DFT (PBEsol) gives a KO₃Br(112̄0) slab (space group R3m, no. 160) (11.9 Å thick film) an electron affinity of 2.7 eV. DFT (r2SCAN) predicts that the In_Zn defect in Sc₂RuZn₂ (space group I4/mmm, no. 139) (1/10 substitution) has a lattice constant a of 3.227 Å, a lattice constant c of 16.65 Å, a mean distance from the doped site to its 4 nearest neighbours of 2.775 Å and a change in volume per atom of 2.358 %. M11 gives Cs₂LiAgBr₄ (space group P4mm, no. 99) a calculated band gap of 8.1 eV. DFT (r2SCAN) gives the V_P⁰ defect (site 1 of 3) in ordered AlP₀.₅As₀.₅ (space group C2, no. 5) (36 atoms per supercell) a net spin moment of the cell of 0.998 μB and a largest spin moment on one atom of 0.049 μB. TM predicts that the S_Se defect (8-fold site) in Pd₃Se₂ (space group Cmcm, no. 63) (1/12 substitution) has a density of states within about 0.4 eV of the Fermi level of 0.626 states/eV per atom. PBE0 gives BeCd₄S₂Te₃ (space group Cm, no. 8) a calculated band gap of 1.6 eV. hybrid DFT (HSE06) predicts that NaAlF4 (space group Cmcm) has a calculated smallest direct gap of 9.208 eV. hybrid DFT (HSE06) predicts that TaNiCu (space group P6̄m2, no. 187) has a density of states within about 0.2 eV of the Fermi level of 0.531 states/eV per atom and a mean Fermi velocity of 6.182 10⁵ m/s. rev-vdW-DF2 predicts that a LaHg₂(112̄0) slab (space group P6/mmm, no. 191) (10.0 Å thick film) (remark: doubtful: it includes the strain energy of another functional's geometry) has a surface energy of 1.0 J/m2. DFT (r2SCAN) gives the (010) surface of Ge3SiC4 (space group Cm) (9.8 Å film) a calculated band gap of 0.0 eV. optB88-vdW gives a Co₃Cu₂(101̄1) slab (space group R3̄m, no. 166) (6.4 Å thick film) (remark: doubtful: it includes the strain energy of another functional's geometry) a surface energy of 2.5 J/m2. hybrid DFT (HSE06) predicts that the (100) surface of Co3Ni (space group Pmmn) (4.0 Å film) has a calculated band gap of 0.0 eV.